Calculated properties

## Mo2C (Pbcn), Os on C's site, rich limits set by the pure elements or spontaneous vacancies, ignoring other compounds
RPBE on r2SCAN geometries results
remark: not checked against measurements
solution energy of Os under Mo-rich conditions, relative to bulk Os: 4.97 eV
solution energy of Os under C-rich conditions, relative to bulk Os: 5.52 eV

## Nb4N3 (I4/mmm), Zn at the Nb position, lowest-energy inequivalent site
r²SCAN results
remark: not checked against measurements
dissolution energy of Zn with elemental bulk Zn and Nb as reference states: 2.17 eV

## Mo3Al (Pm-3n), Sn at the Al position
r²SCAN results
remark: not checked against measurements
dissolution energy of Sn with elemental bulk Sn and Al as reference states: 1.17 eV

## Mo3Si (Pm-3n), Co at the Si position
RPBE on r2SCAN geometries results
remark: not checked against measurements
dissolution energy of Co with elemental bulk Co and Si as reference states: 1.43 eV